{"formula": "RuN2", "sg": "Pnnm", "case": "+4.5% uniaxial strain along [001]", "xc": "SCAN", "elastic strain energy [meV per atom]": 19.80, "uniaxial stress (tension positive) [GPa]": 15.18}
{"formula": "ScAlN2", "sg": "P-4m2", "case": "+2% biaxial strain in the (110) plane, other dimensions held", "xc": "r2SCAN", "elastic strain energy [meV per atom]": 10.70, "mean in-plane stress σ_∥ (positive = tensile) [GPa]": 6.931}
{"formula": "CaMgPH", "sg": "R-3m", "case": "+2% equibiaxial strain in (11-20), other strain components zero", "xc": "MACE-MPA-0 (machine-learned potential)", "elastic strain energy [meV per atom]": 4.792, "mean in-plane stress σ_∥ (positive = tensile) [GPa]": 1.968}
{"formula": "4H-Ag", "sg": "P6_3/mmc", "case": "biaxial ε_∥ = -2%, (0001) plane", "xc": "PET-OMAD-S (machine-learned potential)", "elastic strain energy [meV per atom]": 9.595, "mean in-plane stress σ_∥ (positive = tensile) [GPa]": -4.815}
{"formula": "strontium calcium oxide (Sr2CaO3)", "sg": "P-3m1", "case": "biaxial ε_∥ = +1%, (0001) plane", "xc": "rigid-ion Morse (force field)", "elastic strain energy [meV per atom]": 1.311, "mean in-plane stress σ_∥ (positive = tensile) [GPa]": 1.298}
{"formula": "Cd2Zn3Se3Te2", "sg": "R3m", "case": "biaxial ε_∥ = +0.5%, (11-20) plane", "xc": "Stillinger-Weber (force field)", "elastic strain energy [meV per atom]": 0.429, "mean in-plane stress σ_∥ (positive = tensile) [GPa]": 0.512}
{"formula": "Al2BAs3", "sg": "P3m1", "case": "biaxial ε_∥ = +3%, (0001) plane", "xc": "r2SCAN", "elastic strain energy [meV per atom]": 18.92, "mean in-plane stress σ_∥ (positive = tensile) [GPa]": 4.846}
{"formula": "stannite-type Cu2ZnGeSe4", "case": "uniaxial [100] strain of -3.6%, laterally clamped", "xc": "PBEsol", "elastic strain energy [meV per atom]": 8.347, "uniaxial stress (tension positive) [GPa]": -3.546}
{"formula": "ε-InSe", "case": "+2.4% equibiaxial strain in (0001), other strain components zero", "xc": "r2SCAN+D3(BJ)", "elastic strain energy [meV per atom]": 9.299, "mean in-plane stress σ_∥ (positive = tensile) [GPa]": 2.041}
{"formula": "BaIn2 intermetallic", "sg": "Imma", "case": "biaxial ε_∥ = +1.5%, (001) plane", "xc": "MACE-MPA-0 (machine-learned potential)", "elastic strain energy [meV per atom]": 1.942, "mean in-plane stress σ_∥ (positive = tensile) [GPa]": 0.627}
{"formula": "Sr2CdSb2", "sg": "Cmc21", "case": "+1% uniaxial strain along [001], other dimensions held", "xc": "AM05", "elastic strain energy [meV per atom]": 0.217, "uniaxial stress (tension positive) [GPa]": 0.330}
{"formula": "rhombohedral graphite (C)", "sg": "R-3m", "case": "biaxial ε_∥ = -1.6%, (0001) plane", "xc": "SCAN+rVV10", "elastic strain energy [meV per atom]": 19.30, "mean in-plane stress σ_∥ (positive = tensile) [GPa]": -22.54}
{"formula": "magnesium cadmium zinc oxide (Mg2CdZnO4)", "sg": "I-42m", "case": "biaxial ε_∥ = +1.6%, (001) plane", "xc": "MACE-MPA-0+D3(BJ) (machine-learned potential)", "elastic strain energy [meV per atom]": 1.412, "mean in-plane stress σ_∥ (positive = tensile) [GPa]": 1.069}
{"formula": "AgMn2InTe4", "sg": "I-42m", "case": "-1.5% biaxial strain in the (001) plane", "xc": "MACE-MPA-0+D3(BJ) (machine-learned potential)", "elastic strain energy [meV per atom]": 1.544, "mean in-plane stress σ_∥ (positive = tensile) [GPa]": -0.529}
{"formula": "3R-MoS2", "sg": "R3m", "case": "[11-20] axis strained uniaxially by +1.5%", "xc": "SevenNet-0+D3(BJ) (machine-learned potential)", "elastic strain energy [meV per atom]": 1.756, "uniaxial stress (tension positive) [GPa]": 2.173}
{"formula": "lithium titanium fluoride (Li2TiF6)", "sg": "P-31m", "case": "+3.38% [0001]/[1-100] shear strain", "xc": "r2SCAN", "elastic strain energy [meV per atom]": 1.808, "shear stress component [GPa]": 1.705}
{"formula": "magnesium indium aluminum oxide (MgInAlO4)", "sg": "R3m", "case": "[0001] axis strained uniaxially by +1%", "xc": "PET-MAD-S 1.6+D3(BJ) (machine-learned potential)", "elastic strain energy [meV per atom]": 0.802, "uniaxial stress (tension positive) [GPa]": 2.251}
{"formula": "AlSb", "sg": "F-43m", "case": "-3.6% biaxial strain in the (001) plane", "xc": "rSCAN", "elastic strain energy [meV per atom]": 22.90, "mean in-plane stress σ_∥ (positive = tensile) [GPa]": -3.583}
{"formula": "titanium vanadium silicide (Ti2VSi2)", "sg": "P4/mbm", "case": "[110] axis strained uniaxially by -1%", "xc": "MACE-MPA-0 (machine-learned potential)", "elastic strain energy [meV per atom]": 1.068, "uniaxial stress (tension positive) [GPa]": -2.343}
{"formula": "skippenite (Bi2Se2Te)", "sg": "R-3m", "case": "biaxial ε_∥ = +1.5%, (0001) plane", "xc": "PET-OMat-S+D3(BJ) (machine-learned potential)", "elastic strain energy [meV per atom]": 2.099, "mean in-plane stress σ_∥ (positive = tensile) [GPa]": 0.724}
{"formula": "barium tantalum oxide (BaTa2O6)", "sg": "P-31m", "case": "biaxial ε_∥ = -1.5%, (11-20) plane", "xc": "r2SCAN", "elastic strain energy [meV per atom]": 2.922, "mean in-plane stress σ_∥ (positive = tensile) [GPa]": -2.002}
{"formula": "rock-salt PbSe", "sg": "Fm-3m", "case": "biaxial ε_∥ = -1.2%, (110) plane", "xc": "GFN1-xTB (tight binding)", "elastic strain energy [meV per atom]": 4.239, "mean in-plane stress σ_∥ (positive = tensile) [GPa]": -2.232}
{"formula": "calcium zinc oxide (Ca4ZnO5)", "sg": "I4", "case": "+5.4% [001]/[110] shear strain", "xc": "r2SCAN", "elastic strain energy [meV per atom]": 8.734, "shear stress component [GPa]": 3.980}
{"formula": "rock-salt CdSe", "case": "+2.4% equibiaxial strain in (110), other strain components zero", "xc": "HSE06", "elastic strain energy [meV per atom]": 12.24, "mean in-plane stress σ_∥ (positive = tensile) [GPa]": 3.361}
{"formula": "magnesium mercury zinc selenide (MgHg2ZnSe4)", "sg": "R3m", "case": "uniaxial [0001] strain of +2.4%, laterally clamped", "xc": "r2SCAN+SOC", "elastic strain energy [meV per atom]": 4.226, "uniaxial stress (tension positive) [GPa]": 2.089}
{"formula": "In3GaAsPSb2", "sg": "Cm", "case": "biaxial ε_∥ = -1.5%, (001) plane", "xc": "PBEsol", "elastic strain energy [meV per atom]": 3.681, "mean in-plane stress σ_∥ (positive = tensile) [GPa]": -1.374}
{"formula": "YTeH", "sg": "P-6m2", "case": "uniaxial [0001] strain of -3.6%, laterally clamped", "xc": "MS-PBEl", "elastic strain energy [meV per atom]": 12.38, "uniaxial stress (tension positive) [GPa]": -5.573}
{"formula": "Cu2ZnSiSSe3", "sg": "Cm", "case": "biaxial ε_∥ = +1.6%, (001) plane", "xc": "r2SCAN-L", "elastic strain energy [meV per atom]": 1.641, "mean in-plane stress σ_∥ (positive = tensile) [GPa]": 1.223}
{"formula": "fcc Pt", "case": "biaxial ε_∥ = -0.5%, (110) plane", "xc": "EAM (force field)", "elastic strain energy [meV per atom]": 0.726, "mean in-plane stress σ_∥ (positive = tensile) [GPa]": -1.590}
{"formula": "MgAlIn2", "sg": "I-4m2", "case": "-3% biaxial strain in the (001) plane", "xc": "r2SCAN", "remark": "doubtful", "elastic strain energy [meV per atom]": 6.087}
{"formula": "Mg2Zn3Se4Te", "sg": "R3m", "case": "uniaxial [1-100] strain of -3.6%, laterally clamped", "xc": "r2SCAN+D3(BJ)", "elastic strain energy [meV per atom]": 9.435, "uniaxial stress (tension positive) [GPa]": -3.428}
{"formula": "scandium indium nitride (ScIn2N3)", "sg": "P-3m1", "case": "biaxial ε_∥ = -0.75%, (0001) plane", "xc": "r2SCAN+rVV10", "elastic strain energy [meV per atom]": 2.140, "mean in-plane stress σ_∥ (positive = tensile) [GPa]": -3.427}